Simulation summary

Task: estimate the PBEsol result for the band of the scissor of NH2 bonded to two Si (one mode per cell) at the reacting site after the step N-H* + MoF6 → N-MoF5* + HF on NH2/NH-terminated β-Si3N4(0001) (6.0 NH2 nm⁻², 6.0 NH nm⁻²) (cell area 1.5 nm²) (remark: not checked against measurements; the product may have lower forms; rough, from few k-points).
Answer: infrared intensity (per cell, summed over both in-plane directions) 110 km/mol

Task: estimate the LDA result for Si-doped SrHfO3 perovskite (1 Si replacing Hf per 8 f.u.) (stress-free R-3 crystal, a ≤ b ≤ c along the pseudocubic cell edges) (remark: not checked against measurements).
Answer: lattice constant a 3.988 Å, lattice constant b 3.988 Å, lattice constant c 3.988 Å, volume per formula unit 63.42 Å³, mean bond angle at the anions that join octahedra 160.2 degrees and largest deviation of a cell angle from 90° 0.1 degrees

Task: estimate the rev-vdW-DF2//r2SCAN+rVV10 result for the reaction MoOF4 → MoF4* + O* at a full inhibitor layer of bis(dimethylamino)dimethylsilane (bound by SiMe2(NMe2)2 → SiC4H12N* + C2H6N*; 1.3 per nm²) on W(110) (clean surface) (1.48 nm² supercell) (remark: not checked against measurements).
Answer: reaction energy (from the separated reactants to the adsorbed products) -2.49 eV

Q: What does ωB97M(2)//PBE0-D3(BJ) give for the gas-phase reaction Mo(C2Me2)(CO)5 → Mo(C2Me2)(CO)4 + CO (C2Me2: 2-butyne) (remark: this method missed its lab check)?
A: The bond dissociation enthalpy at 298 K is 97.1 kJ/mol.

Task: estimate the HSE06 on r2SCAN geometries result for an O atom (bonded to 1 In, 1 Ga and 1 Zn at 1.85 to 2.08 Å) (the higher in coupling of 2 such) in amorphous mixed oxide of indium, gallium and zinc in the atomic proportions 3:1:2 (defect-free quenched configuration #6) (remark: such values missed their lab check; a learned potential made the glass).
Answer: quadrupole coupling C_Q of ¹⁷O 5.32 MHz

Task: estimate the ωB97M-V//ωB97X-D3(BJ) result for gaseous In(nBu) (name: butylindium) (remark: not checked against measurements).
Answer: adiabatic electron affinity 0.18 eV

Q: What does HSE06 on r2SCAN geometries give for a Zn atom (bonded to 4 O; 3.93 Å from the defect) at interstitial H (charge -1; as a hydroxyl; nearest metals Ga at 2.3 Å, Zn at 2.4 Å, Zn at 2.5 Å, Zn at 2.5 Å and In at 3.1 Å) in amorphous mixed oxide of indium, gallium and zinc in the atomic proportions 1:1:2 (remark: such values missed their lab check; a learned potential made the glass; it may ionize in a larger cell; metals trap two of the electrons, and in HSE06 such forms are almost never as stable as charge +1)?
A: The quadrupole coupling C_Q of ⁶⁷Zn is 22.1 MHz.

Task: estimate the ωB97M-V//ωB97X-D3(BJ) result for the gas-phase dissociative ionization e⁻ + TaF5(NH3) → TaF5⁺ + NH3 + 2 e⁻ (remark: not checked against measurements).
Answer: thermochemical threshold energy at 0 K 14.69 eV

Task: estimate the r2SCAN+rVV10 result for aminated monoclinic HfO2(001), with 3.8 bridging NH2 and 3.8 bridging OH per nm², after replacing 2.8 NH2 per nm² by F (1.05 nm² surface cell) (remark: the starting surface has a lower form).
Answer: mean Bader charge (added F bonded to 2 Hf) -0.77 e and mean F-Hf bond length (added F bonded to 2 Hf) 2.132 Å

Q: What does B3LYP-D4/C-PCM with no outer waters give for the monocation [Cu(C2H2N3)(H2O)4]⁺ in water solution (square pyramidal, doublet, ligand bound by 1 ring N; ligand, in any protonation state: 1,2,3-triazole)?
A: The O-H bond length of the most positive H is 0.972 Å, the zero-point energy is 389.2 kJ/mol and the coordination number of Cu is 5.

Task: estimate the binary-encounter-Bethe (BEB) theory on Hartree-Fock orbitals with an ωB97M-V threshold result for gaseous ZnCl(OiPr) (name: chloro(isopropoxo)zinc) (remark: not checked against measurements).
Answer: total electron-impact ionization cross section at 70 eV 14.6 Å², total electron-impact ionization cross section at 100 eV 14.5 Å², total electron-impact ionization cross section at 200 eV 12.0 Å², total electron-impact ionization cross section at 500 eV 7.43 Å² and total electron-impact ionization cross section at 1000 eV 4.64 Å²

Task: estimate the HSE06 result for C_ad on free-standing ML InSe (remark: the same atoms are lower as another defect; such sites, shapes and spins missed their lab check).
Answer: net spin moment (charge +2) 0.0 μB, distance from the C atom to its nearest neighbour, Se (charge +2) 1.91 Å, height of the C atom above the sheet's outer atomic plane (charge +2) 0.71 Å, Bader charge of the C atom (charge +2) -0.36 e, net spin moment (charge +1) 1 μB and distance from the C atom to its nearest neighbour, Se (charge +1) 1.80 Å